Simulation summary

Crystal & Space group & System & Functional & Remark & Result & measured \\
\hline
Hf4NbC5 & I4/m & - & PBEsol & - & formation energy from the elements -0.95 eV per atom & - \\
(101) Hf4MoGe3 surface & I4/mcm & film thickness 7.0 Å & HSE06 & - & computed VBM–CBM gap 0.00 eV & - \\
Cu2CoSiO5 & C2/m & - & r2SCAN+rVV10 & - & largest single-site spin moment (m_max) 2.650 μB & - \\
(100) FeRh2Sn surface & I4/mmm & film thickness 4.1 Å & PBEsol+DMFT & - & largest lasting magnetic moment of any d shell in the paramagnetic regime 2.939 μB; highest instantaneous on-site magnetic moment of the d electrons 3.060 μB & - \\
Sn5Si3C4Ge4 & Cm & - & PBEsol & - & DOS near E_F (about ±0.4 eV) 0.104 states/eV per atom; alloy formation enthalpy from the Pmc21 parent compounds Si2CGe and Sn2CGe -34.18 meV/atom & - \\
(010) CoCu2Al4 surface & Cm & film thickness 6.9 Å & LDA & doubtful: it includes the strain energy of another functional's geometry & surface energy γ 1.78 J/m2 & - \\
CuAu2Te4 & C2/m & (110) surface, 7.9 Å film & PBEsol & - & mean distance to the closest neighbouring atom 2.575 Å; distance between the top and bottom atomic planes of the slab 7.324 Å; shortest interatomic distance 2.454 Å & - \\
RhBi4 & P4/nbm & (110) surface, 6.6 Å film & PBEsol & doubtful & work function Φ 4.02 eV & - \\
In4AlAsSb4 & Imm2 & - & SevenNet-0+D3(BJ) (machine-learned potential) & - & Hill-averaged shear modulus G_H 12.03 GPa; polycrystalline Young's modulus (Hill) 33.14 GPa; Poisson's ratio from the Hill-averaged bulk and shear moduli 0.377; Vickers hardness predicted by an empirical model 1.817 GPa; speed of sound (longitudinal, polycrystalline) 3.377 km/s; transverse sound velocity v_t of the polycrystalline aggregate 1.499 km/s & - \\
Ga4AlP2As3 & Imm2 & neutral As_{Al}, 50-atom simulation cell & HSE06 & - & mean radial displacement of the defect's first coordination shell (positive outward) 0.131 Å; max. displacement of host atoms 0.219 Å & - \\
VPd14Al & P4/mmm & neutral v_{Pd} (site 2 of 5), 32-atom simulation cell & r²SCAN & - & mean radial displacement of the defect's first coordination shell (positive outward) -0.038 Å; max. displacement of host atoms 0.056 Å & - \\
ZrIr2In & I4/mmm & (100) surface, 6.4 Å film & HSE06 & - & computed VBM–CBM gap 0.00 eV & - \\
CrVO4-type PVO4 & - & neutral P_{V}, 36-atom host supercell, chemical potentials taken from the elemental phases & r2SCAN+D3(BJ)-ATM & not the ground state; doubtful: it includes the strain energy of another functional's geometry & energy of formation 5.71 eV & - \\
Al2Ge2O7 & P21/m & In_{Ge} (site 1 of 2), 1 of 8 replaced & mTASK & - & cell spin magnetic moment 1 μB; largest single-site spin moment (m_max) 0.445 μB & - \\
Pd5HgAs & P4/mmm & - & r²SCAN & - & unit cell dimension a 4.016 Å; length of lattice vector c 7.076 Å & - \\
(100) YGe surface & Pnma & film thickness 3.9 Å & HSEsol & - & computed VBM–CBM gap 0.00 eV & bulk YGe (Cmcm): band gap 0 eV (metallic, no gap) \\
Na3Sr2CaSb2Bi & Amm2 & neutral V_{Bi}, 36-atom simulation cell & HSE06 & doubtful: the step to a band edge, which was taken from another method's bands, may not hold here & computed widest band gap in the vicinity of the Fermi level 0.239 eV; computed E_LUMO − E_HOMO 0.000 eV & - \\
(010) YRh2Bi2 surface & Pmmn & film thickness 9.5 Å & rev-vdW-DF2 & doubtful: it includes the strain energy of another functional's geometry & surface energy γ 0.91 J/m2 & - \\
Ca2Cu7Al3 & P2/m & Hg_{Al} (next to 2 Al and 6 Cu), 1 of 6 replaced & LDA & doubtful: it includes the strain energy of another functional's geometry & substitutional energy 0.35 eV & - \\
Ag2AlGaSTe3 & P1 & - & PBEsol & - & orientationally averaged effective hole mass (harmonic average) 0.204 m0; Hill-averaged shear modulus G_H 18.20 GPa; polycrystalline Young's modulus (Hill) 49.00 GPa; alloy formation enthalpy from the C2 parent compounds Ag2Ga2STe3 and Ag2Al2STe3 0.642 meV/atom; Poisson's ratio from the Hill-averaged bulk and shear moduli 0.346; speed of sound (longitudinal, polycrystalline) 3.738 km/s & - \\
(100) Sc3AsTe surface & P21/m & film thickness 12.8 Å & LDA & - & work function Φ 2.43 eV & - \\
Nb2Te3 & P21/m & (010) surface, 7.2 Å film & optPBE-vdW & - & DOS near E_F (about ±0.2 eV) 0.618 states/eV per atom & - \\
SrLa5In4 & P4/mmm & (110) surface, 11.0 Å film & r²SCAN & - & work function Φ 2.99 eV & - \\
cadmoselite (CdSe) & - & - & HSE06@PBE & - & computed E_g (direct) 1.388 eV & band gap 1.8 eV (0 K) \\
(0001) Pt8Ag surface & P-31m & film thickness 6.8 Å & HSE06 & - & work function Φ 5.96 eV & - \\
Ta2Ru & Cmcm & neutral Ta_{Ru}, 36-atom simulation cell & r²SCAN & - & DOS near E_F (about ±0.4 eV) 0.610 states/eV per atom & - \\
La2AsBr2 & P-3m1 & - & r2SCAN+D3(BJ) & - & DOS near E_F (about ±0.4 eV) 0.341 states/eV per atom & - \\
Ag2CuAl2 & R3m & (11-20) surface, 8.6 Å film & WC & - & computed VBM–CBM gap 0.00 eV & - \\
2H-CrS2 & P63/mmc & neutral V_{S}, 24-atom simulation cell & PBEsol+DMFT & - & largest lasting magnetic moment of any d shell in the paramagnetic regime 1.259 μB; highest instantaneous on-site magnetic moment of the d electrons 2.264 μB & - \\
GeSb3Se6 & P1 & Bi_{Sb} (site 2 of 3), 1 of 9 replaced & vdW-DF2 & doubtful: it includes the strain energy of another functional's geometry & substitutional energy 0.49 eV & - \\
alpha-Cu3V2O8 & P-1 & Mo_{V}, 1 of 4 replaced & r²SCAN & - & unit cell dimension a 5.188 Å; b-axis lattice constant 5.385 Å; length of lattice vector c 6.552 Å; mean distance between the dopant and its 4 nearest neighbours 1.783 Å; per-atom volume change ΔV/V_0 2.324 % & - \\
SiO2 & C2/m & - & optB88-vdW & doubtful: it includes the strain energy of another functional's geometry & formation energy from the elements -2.71 eV per atom & SiO2 (α-quartz, P3121): formation enthalpy -910.4 kJ/mol (single crystal, 298 K) \\